AlH2(acac) adsorbed on Al/Cu-terminated η2-CuAl(001) (axes b < c < a) (acac: acetylacetonate) was studied in rev-vdW-DF2, where its longest Al-O bond length within the adsorbate equals 1.93 Å, its longest C-O bond length within the adsorbate equals 1.48 Å and its longest Al-H bond length within the adsorbate equals 1.96 Å.